Within r²SCAN+rVV10, an unsupported (101) nanosheet comprising 6 cationic layers of t-HfO$_{2}$ (P42/nmc) (indexed on a 3.6 × 3.6 × 5.2 Å cell, bare, doped with 1 Ca for Hf and 1 O vacancy per 45 Å² cell, dopants in the outermost cation layer) (remark: not checked against measurements; includes the doped film's leaving its phase) is found to have a solution energy (taking up rock-salt CaO and giving off monoclinic HfO2) of -2.439 eV per Ca and an E$_{vac}$ offset change vs. undoped film (dopant-side face − far face) of 1.62 eV.
a (100)-cut slab of B1-MgO (Fm-3m) with 7 cationic layers and vacuum on both sides (3×3 cell, bare, doped with 1 Ca for Mg per 79 Å² cell, dopants in the second cation layer) was studied in PBEsol on r²SCAN+rVV10 geometries (remark: not checked against measurements), where its solution energy (taking up rock-salt CaO and giving off rock-salt MgO) equals 0.963 eV per Ca and its E$_{vac}$ offset change vs. undoped film (dopant-side face − far face) equals 0.03 eV.